Calculated properties

compound; space group; case; theory; remark; isotropic ¹⁴N hyperfine coupling a [MHz]; axial ¹⁴N hyperfine coupling b (A∥ = a + 2b) [MHz]
beta-trisilicon tetranitride; No. 176; Ta_{i} center, charge +3, spin 1, about S6 symmetry, nucleus: N with 3 Si at 1.72 to 1.75 Å, 3.25 Å from the atom with the most spin, mean of 6 alike; r2SCAN on HSE06 geometries; in a test radical the isotropic part was over 25% off the all-electron value; 1.16; 0.46